DFT results

SOGGA run on Pt4Rh2NiAl7 in C2/m, #12 (remark: doubtful: it includes the strain energy of another functional's geometry) finished: ΔEf = -0.93 eV per atom
LDA run on CuFeBi in P4/nmm finished: atomic volume = 16.1 Å3/atom
HSE06 run on RuNi5 in Amm2, #38, +2.4% (010) biaxial strain (remark: doubtful: the cells may be in different spin or electronic states, so their differences needn't come from the stated change) finished: N(E) within ~0.2 eV of EF = 0.401 states/eV per atom, near-EF spin polarization = -36.33 %, maximum site-projected spin moment = 1.236 Bohr magnetons
r2SCAN run on Fe3Se4 in Fd-3m (remark: not the ground state) finished: D_calc = 5.661 g/cm3, a-axis length = 10.43 Å, d_avg (Fe site to first-shell neighbours) = 2.497 Å [expt.: Fe3Se4 (monoclinic, pseudo NiAs type, C2/m): density 6.52 g/cm³ (powder, 293 K, X-ray density from cell, neutron diffraction)]
PET-OMat-S (machine-learned potential) run on MgMnGe in P4/nmm, #129 (remark: without LO-TO splitting) finished: highest optical phonon frequency at Γ = 279 cm-1
r2SCAN run on Li3AsSSe3 in Cm, #8 finished: calculated Eg (direct) = 1.825 eV
r2SCAN run on Sr3Ge2O7 in I4/mmm, #139, +3% strain along the [110] axis, no transverse cell relaxation finished: conduction-band effective mass = 0.35 m_0
PBEsol run on NaHSe in P21/m, #11 (remark: doubtful) finished: a-axis length = 3.949 Å, lattice constant b = 4.753 Å, β angle of the conventional unit cell = 99.43 degrees
HSE06 run on Rb2KAg3Sb2 in R-3m, +2% biaxial strain in the (10-10) plane finished: calculated VBM–CBM gap = 1.87 eV
GAM run on C6Cl2N2S4 in P21/c, #14 finished: calculated Eg (direct) = 0.944 eV
rVV10 run on C10CdMn2O10 in P-1, #2 finished: hole conductivity effective mass (directional harmonic mean) = 3.669 m_0, GH = 6.23 GPa, polycrystalline Young's modulus (Hill) = 16.05 GPa, Poisson's ratio νH in the Hill approximation = 0.287
PBEsol run on PtNi15 in P-6m2, #187 (remark: without LO-TO splitting) finished: highest optical phonon frequency at Γ = 311 cm-1
PBEsol run on Co4PdCu in P-6, #174 finished: atomic volume = 11.3 Å3/atom
HSE06 run on CrPt5 in Pm, #6, constrained to the CrAu5 lattice (remark: doubtful: this method may have relaxed the cell to another structure than the given one) finished: N(E) within ~0.4 eV of EF = 0.710 states/eV per atom, near-EF spin polarization = -8.28 %, maximum site-projected spin moment = 3.628 Bohr magnetons
TPSS run on MoRh2Pt in Pmm2, #25 finished: N(E) within ~0.2 eV of EF = 1.062 states/eV per atom, average electron speed at the Fermi level = 3.473 10⁵ m/s
r2SCAN run on Hf4Ru5Zn in P4/mmm, at 10 GPa finished: N(E) within ~0.2 eV of EF = 0.310 states/eV per atom